Simulation summary

Compound  Space group  System  Functional  Remark  Result
β-Ga2O3  C2/m  Cd on Ga's site, in its lowest form at each charge  hybrid DFT (HSE06)  the supercell may bias an open shell's anisotropy; not checked against measurements  ε(0/-1) − E_VBM at ΔV/V = -1.5% (hydrostatic) 0.955 eV; ε(0/-1) − E_VBM at ΔV/V = +1.5% (hydrostatic) 0.895 eV; defect level E(0/-1) − E_v, (001) biaxial strain of -2% 1.006 eV; defect level E(0/-1) − E_v, (001) biaxial strain of +2% 0.753 eV; ε(0/-1) − E_VBM under [100] uniaxial stress at -1% strain 0.931 eV; ε(0/-1) − E_VBM under [100] uniaxial stress at +1% strain 0.921 eV
clean Al(110) surface after addition of 2.2 O/nm²  -  recoil ejection of O from the surface, outermost surface O, 3-fold coordinated to Al, kicked straight out along the normal, lateral cell area 0.90 nm², 0 K  r²SCAN+rVV10 on r²SCAN geometries  the same calculation in r2SCAN missed its lab check on differences between elements' cohesive energies  E_removal (neutral O to infinite separation, unrelaxed) 7.46 eV
diamond cubic Si  Fd-3m  Au on Si's site next to Te on Si's site, charge +1, spin 1, about C3v symmetry, nucleus: Si with 4 Si at 2.32 to 2.36 Å, 3.69 Å from the atom with the most spin, mean of 3 alike  DD-PBE0 on HSE06 geometries  the ground state is unsure  integrated spin magnetization in the atom's Voronoi volume 0.010 electrons
a-InGaZnO₄ (cooling rate 3 K/ps)  -  Zn atom (bonded to 4 O; to 5 O without the defect; 2.31 Å from the defect) at an O vacancy (charge +2; the missing O was bonded to 2 Ga and 2 Zn; nearest metals Ga at 2.1 Å, Zn at 2.2 Å, Zn at 2.3 Å, Ga at 2.4 Å and In at 3.4 Å)  LAK on r²SCAN geometries  such values missed their lab check; a learned potential made the glass; the sign means little, as η is near 1  ⁶⁷Zn quadrupolar coupling constant C_Q -17.3 MHz
amorphous In-Ga-O with In:Ga = 1:1  -  O atom (bonded to 3 In; 3.30 Å from the defect) at an O vacancy (charge +2; the missing O was bonded to 2 In and 1 Ga; nearest metals In at 2.3 Å, In at 2.4 Å, Ga at 3.3 Å, In at 3.4 Å and In at 3.6 Å)  DFT (r2SCAN)  not checked against measurements; a learned potential made the glass; without the cell's charged background, about 0.2 eV higher per unit of positive charge; with the core hole its sign may differ  initial-state oxygen 1s core-electron binding energy minus its mean value in the film without defects -0.24 eV; defect-induced initial-state shift in the O 1s binding energy of the same atom 0.06 eV
wurtzite aluminium nitride  -  Zr-Hf pair (Zr_Al–Hf_Al), charge -1, spin 1/2, about Cs symmetry, nucleus: Al with 4 N at 1.87 to 1.89 Å, 2.82 Å from the atom with the most spin, mean of 2 alike  DD-PBE0 on HSE06 geometries  the isotropic part lacks core polarization  ²⁷Al Fermi contact coupling A_iso 0.70 MHz; ²⁷Al dipolar hyperfine coupling b (A_∥ = a_iso + 2b) 2.35 MHz
amorphous Ga-Zn-O with Ga:Zn = 2:1  -  O atom (bonded to 1 Ga and 2 Zn; 3.48 Å from the defect) at an O vacancy holding one H (charge +1; as H on metal; the missing O was bonded to 2 Ga and 2 Zn; nearest metals Ga at 2.2 Å, Zn at 2.4 Å, Ga at 2.4 Å, Zn at 2.6 Å and Ga at 3.5 Å)  DFT (r2SCAN)  such values missed their lab check; a learned potential made the glass  oxygen-17 quadrupolar coupling C_Q 5.25 MHz; electric field gradient asymmetry parameter 0.84
wurtzite BeO  P63mc  La on Be's site, charge +1, no free-carrier scattering, 1e20 defects/cm³  r²SCAN + T-matrix and Boltzmann transport  this method missed its lab check on dopants that give free carriers; the defect's scattering is probably a little low  lattice thermal conductivity perpendicular to the c axis at room temperature 108 W m-1 K-1; κ_L ∥ c at room temperature 117 W m-1 K-1
amorphous GeS2  -  reaction S-S + NH3 → S-NH2 + H-S of one molecule with one S-S bond, at one 2.02 Å bond picked as typical, with the attacked S bonded to 1 S and 1 Ge, and the leaving S to 1 S and 1 Ge at an angle of 105° to the bond, at the transition state  r²SCAN+rVV10  a learned potential made the glass; the highest of 2 saddles  imaginary frequency ν‡ with the rest of the glass network frozen 1045 cm^-1; S(attacked)–S(leaving) distance 2.08 angstrom; S–N_mol distance at the attacked S 1.81 angstrom; interatomic distance between the reacting molecule's N and the migrating H 1.58 angstrom; distance of the transferred hydrogen atom from the leaving sulfur atom 1.50 angstrom
yttrium  P6₃/mmc, No. 194  (10-10) cleavage, fracture between adjacent planes of atoms initially 2.13 Å apart  DFT (r2SCAN)  a lower, probably false magnetic state was set aside  traction at a rigid opening displacement of 1.4 Å 8.52 GPa; traction at a rigid opening displacement of 1.9 Å 6.65 GPa; traction at a rigid opening displacement of 2.6 Å 3.99 GPa; traction at a rigid opening displacement of 3.6 Å 1.54 GPa
hafnium dioxide  Pca2₁, No. 29  Ta-Mg pair (Ta_Hf–Mg_Hf), charge -2, spin 1/2, about C1 symmetry, nucleus: Hf with 7 O at 2.05 to 2.25 Å, 3.56 Å from the atom with the most spin  r²SCAN on HSE06 geometries  the electron may be partly the host's own  integrated spin magnetization in the atom's Voronoi volume 0.004 electrons
amorphous In-Zn-O with In:Zn = 5:1  -  O atom (neighbours In at 2.10 Å (which has 5 O), In at 2.14 Å (5 O), In at 2.20 Å (5 O), In at 2.55 Å (7 O)), quenched, defect-free, sample ID 3  DFT (r2SCAN)  not checked against measurements; a learned potential made the glass  initial-state oxygen 1s core-electron binding energy minus its mean value in the film without defects 0.16 eV
solid Fe(C16H22Si2) (C16H22Si2 has SMILES C=C([Si](C)(C)[c-]1cccc1)[Si](C)(C)[c-]1cccc1)  -  molecular crystal, space group P21/c, 4 formula units per primitive cell  r²SCAN+rVV10//rev-vdW-DF2  the same calculation in rev-vdW-DF2 missed its lab check on differences between like compounds  magnitude of the static lattice energy (vibrations neglected) 117.0 kJ/mol; ΔH_sub(298 K) estimated as ΔE_static − 2RT 112.0 kJ/mol
a-Ta₃N₅  -  reaction Ta-N + NH3 → Ta-NH2 + H-N of one molecule with one Ta-N bond, transition state at a representative Ta–N bond (2.06 Å), attacked Ta environment 5 N, leaving N environment 4 Ta at 100°, 112° and 134° to the bond  r²SCAN+rVV10  a learned potential made the glass; other bonds change too; the attacked bond doesn't fully break  imaginary frequency ν‡ with the rest of the glass network frozen 797 cm^-1; separation between the Ta under attack and the departing N 2.24 angstrom; Ta–N_mol distance at the attacked Ta 2.29 angstrom; interatomic distance between the reacting molecule's N and the migrating H 1.39 angstrom; distance of the transferred hydrogen atom from the leaving nitrogen atom 1.20 angstrom
initially bare tetragonal SrTiO3(001), TiO2-ended, after replacing 9.9 O per nm² by S  -  reaction O(surface) + H2S(g) → S(surface) + H2O(g), lateral cell area of 1.21 nm²  rev-vdW-DF2//r²SCAN+rVV10  not checked against measurements; a rebuilt layer, which a real surface needn't reach  mean differential reaction energy over the range from zero to this coverage 0.15 eV; mean reaction energy between 7.4 nm⁻² and this coverage 0.13 eV
wurtzite gallium mononitride  -  vacancy-Mn pair (Vac_Ga–Mn_Ga), charge +1, spin 2, about C1 symmetry, nucleus: Ga with 4 N at 1.93 to 1.96 Å, 6.11 Å from the atom with the most spin  r²SCAN on HSE06 geometries  a state with opposed spins is lower; the ground state is unsure; the isotropic part lacks core polarization; in a test radical the isotropic part was over 25% off the all-electron value  ⁶⁹Ga isotropic hyperfine coupling -24.5 MHz; ⁶⁹Ga anisotropic hyperfine parameter b (A∥ = a + 2b) 0.27 MHz
initially unpassivated HfN(100) with fluorine adsorbed to an areal density of 19.6 atoms/nm²  -  lateral cell area of 0.81 nm²  r²SCAN+rVV10  a rebuilt layer, which a real surface needn't reach; the slab may be too thin  WF 7.14 eV; Δφ vs. the unmodified surface 4.69 eV
the reaction SiCl4* → SiCl3* + Cl* on Ru/Si-terminated CsCl-type RuSi(110) precovered with 6.2 Cl per nm²  -  0.97 nm² cell  optB88-vdW//rev-vdW-DF2  the same calculation in rev-vdW-DF2 missed its lab check on clean surfaces' barriers; the search may have missed a lower arrangement of the layer; DFT didn't follow the whole path; the clean surface's value is doubtful  ΔE_a,app (covered − clean), with gas-phase reference states 0.88 eV
molybdenum  Im-3m, No. 229  O_i–S_Mo defect pair, 108 atoms in the defect-free supercell  DFT (r2SCAN)  -  O–S interatomic distance (most energetically favourable geometry identified) 2.39 angstrom
(101) surface of α-cristobalite SiO₂ with 4.9 Q³ silanols/nm²  -  band of the O-H stretch of OH bonded to Si (one mode per cell) at the reacting site after the step O-HfCl3* + tBuOH → O-HfCl2(OtBu)* + HCl (earlier: HfCl4 binds at O-H and loses Cl as HCl), lateral cell size 1.6 nm²  DFT (PBEsol)  not checked against measurements; the product may have lower forms; rough, from few k-points  IR band intensity per simulation cell (sum over both field directions parallel to the surface) 440 km/mol
Al4Sb3As  P-43m  Ca on Al's site, an ordered alloy  r²SCAN+rVV10 with HSE06 band edges  this method missed its lab check  max. stable charge state q 0.00 e; lowest stable net charge -1 e
N at the Σ11 (332)[1-10] symmetric tilt grain boundary in fcc Cu  -  interstitial solute, 0.83×10¹⁴ atoms/cm²  r²SCAN + Landauer transport  this method missed its lab check on pure metals' clean boundaries; may not be converged  impurity-induced excess boundary resistance (resistance × area) 0.096 fΩ m²; AR 0.279 fΩ m²; average reflection probability R 23.8 %; ballistic Landauer conductance per unit area 0.8541 ×10¹⁵ S/m²
Sc in place of one Mo atom 2.4 Å below the Si-terminated Mo3Si(110) surface  -  -  rev-vdW-DF2  -  Δz of Sc from the topmost clean-surface atoms (positive outward) -2.37 angstrom; off-site relaxation distance of scandium 0.04 angstrom; nearest-neighbor Sc–Mo distance 2.50 angstrom; nearest-neighbor Sc–Si distance 2.58 angstrom; Bader net atomic charge Q(Sc) 1.18 e; maximum relaxation distance of any host atom 0.11 angstrom
intermediate minimum on the potential energy surface for the gas-phase ligand exchange WH₂(O)Cl₂ + BH₃ → WH₃(O)Cl + BH₂Cl  -  singlet state, after bond formation but before bond cleavage  ωB97X-D3(BJ)  -  ΔS with respect to the free reactants at 298 K and 1 bar -153.5 J/(mol K); W–B distance for the extra bond between the two reactants 2.30 angstrom; W-B Mayer bond order (extra bond between the reactants) 0.39; W–H distance for the extra bond between the two reactants 2.18 angstrom; W-H Mayer bond order (extra bond between the reactants) 0.18; Hirshfeld charge of the first reactant fragment 0.05 e
CH₃C(O)₂CHCO adsorbate on Rh(100)  -  -  RPBE//rev-vdW-DF2  the same calculation in rev-vdW-DF2 missed its lab check  E_form (ref. CH₄(g), H₂O(g), H₂(g)) 6.60 eV
monoclinic ZrO2  P21/c  Ba on Zr's site, charge -1, spin 1/2, about C1 symmetry, nucleus: Ba with 8 O at 2.39 to 3.28 Å, part of the defect, 4.45 Å from the atom with the most spin  DD-PBE0 on HSE06 geometries  this charge is never the stable one  C_Q(¹³⁷Ba) -114 MHz; integrated spin magnetization in the atom's Voronoi volume 0.023 electrons
adsorbate-free Ti (0001) facet  -  surface Ti atom (bonded to 2 H and 9 Ti, and to 2 C of the adsorbate; 0.5 Å above the adsorbate-free surface's top heavy atom) beside reacted SiMe3(NHSiMe3) (split into C6H12NSi2 (on Ti) and 7 × H (on Ti)), adsorbate coverage of 0.84 per nm²  PBEsol ΔSCF on r²SCAN+rVV10 geometries  its lab check passed, but had no case like this; other products may be lower  Ti 2p3/2 core-level binding energy relative to E_F (calibrated against one experimental peak) 454.02 eV; binding energy offset of the titanium 2p3/2 photoemission peak from the substrate's own peak 0.28 eV
protolytic elimination of HCl from MoH(O)₂Cl + H₂ to form MoH₂(O)₂ in the gas phase  -  -  r²SCAN-D4//ωB97X-D3(BJ)  the same calculation in ωB97M-V missed its lab check on transition metals' reaction enthalpies  enthalpy change from reactants to products at 298 K 151.3 kJ/mol
CHOH adsorbed on Ru(10-15) precovered with 1.2 dmpd per nm²  -  1.69 nm² cell, dmpd: 2,4-dimethylpentadienyl  optB88-vdW//rev-vdW-DF2  the same calculation in rev-vdW-DF2 missed its lab check on clean surfaces; the clean surface's cell may differ in width  change in adsorption energy relative to the clean surface (positive = weaker binding) -0.08 eV
Si(OH)₂F-NHSiH₃ + NH₄⁺/HF₂⁻ reaction in water (Si–N cleavage, silicon nitride cluster model)  -  3 additional explicit water molecules, 1 M preassociated etchant, associative pathway  r²SCAN-D4/SMD//B3LYP-D4  this method missed its lab check  ΔG(separated reactants → product complex) at 25 °C -43.1 kJ/mol
Ru at the coherent interface of Ir(111) with Ru(0001)  -  areal solute density 1/0.77 nm⁻², commensurate 1:1 surface cells, θ = 0°, ε(Ru) = 0.5%, 0.5%  DFT (r2SCAN)  this method missed its lab check; an idealized interface, with no sites tried inside the Ru; the conductor would break within itself first  Rice-Wang embrittlement energy per solute atom, signed negative for embrittlers and positive for cohesion enhancers, solute ending up on the Ru fracture surface 1.43 eV; change in ideal work of separation per area, solute remaining on the Ru surface 0.30 J m-2
ZrO₂:(Ca,W) in the polar Pca2₁ phase, on 3.12% and 3.12% of cation sites respectively  -  zero external stress, random alloy modelled by one Zr₃₀CaWO₆₄ SQS  DFT (LDA)  -  mean static dielectric constant at fixed strain 25.1; κ along the long axis a (static, fixed strain) 21.8; low-frequency dielectric constant along [010], clamped cell 27.2; static relative permittivity ε_r along the polar c-axis at constant strain 26.3